Computed values

| crystal | space group | case | method | result |
|---|---|---|---|---|
| intermetallic TaCoAu | I4mm, #107 | recoil-free γ-ray resonance absorption by gold-197 | r²SCAN | quadrupolar splitting for Au -1.31 mm/s; gold electric field gradient (V_zz) -12.3 ×10²¹ V/m²; EFG asymmetry parameter η at the Au site 0.09 |
| CaAgAu2Zn4 | R-3m | 197Au Mössbauer spectrum | r²SCAN | quadrupolar splitting for Au 0.93 mm/s; gold electric field gradient (V_zz) 8.73 ×10²¹ V/m²; EFG asymmetry parameter η at the Au site 0.00 |
| La4AuTe3 | Cmmm | 197Au Mössbauer spectrum | r2SCAN+rVV10 | quadrupolar splitting for Au -2.69 mm/s; gold electric field gradient (V_zz) -22.6 ×10²¹ V/m²; EFG asymmetry parameter η at the Au site 0.88 |
| C11H8AuCl2N | Cc | 197Au Mössbauer spectrum | r2SCAN+rVV10 | quadrupolar splitting for Au 2.31 mm/s; gold electric field gradient (V_zz) 21.1 ×10²¹ V/m²; EFG asymmetry parameter η at the Au site 0.44 |
| intermetallic YIrIn4Ga | P4/mmm, #123 | recoil-free γ-ray resonance absorption by iridium-193 | r²SCAN | quadrupolar splitting for Ir 0.78 mm/s; iridium electric field gradient (V_zz) 5.09 ×10²¹ V/m²; EFG asymmetry parameter η at the Ir site 0.00 |
| intermetallic IrCuGa | P-6m2, #187 | recoil-free γ-ray resonance absorption by iridium-193 | r²SCAN | quadrupolar splitting for Ir -2.91 mm/s; iridium electric field gradient (V_zz) -18.9 ×10²¹ V/m²; EFG asymmetry parameter η at the Ir site 0.00 |
| intermetallic SrAgAu2In | I-4m2, #119 | recoil-free γ-ray resonance absorption by gold-197 | r²SCAN | quadrupolar splitting for Au -2.42 mm/s; gold electric field gradient (V_zz) -22.1 ×10²¹ V/m²; EFG asymmetry parameter η at the Au site 0.43 |
| CaYAuSi3 (calcium yttrium gold silicide) | Fmmm, #69 | recoil-free γ-ray resonance absorption by gold-197 | r²SCAN | quadrupolar splitting for Au 1.58 mm/s; gold electric field gradient (V_zz) 14.9 ×10²¹ V/m²; EFG asymmetry parameter η at the Au site 0.12 |
| C13H16AuCl3N2 | P-1, #2 | recoil-free γ-ray resonance absorption by gold-197 | r2SCAN+rVV10 | quadrupolar splitting for Au -6.57 mm/s; gold electric field gradient (V_zz) -61.9 ×10²¹ V/m²; EFG asymmetry parameter η at the Au site 0.03 |
| intermetallic Sr2Ag3AuZn4 | P-4m2, #115 | recoil-free γ-ray resonance absorption by gold-197 | r²SCAN | quadrupolar splitting for Au 2.08 mm/s; gold electric field gradient (V_zz) 19.6 ×10²¹ V/m²; EFG asymmetry parameter η at the Au site 0.00 |
| intermetallic FeCo2Ir | Fm-3m, #225 | recoil-free γ-ray resonance absorption by iridium-193 | r²SCAN | quadrupolar splitting for Ir 0.00 mm/s |
| VMoIrPt | Pmmm | 193Ir Mössbauer spectrum | r²SCAN | quadrupolar splitting for Ir -0.53 mm/s; iridium electric field gradient (V_zz) -3.20 ×10²¹ V/m²; EFG asymmetry parameter η at the Ir site 0.64 |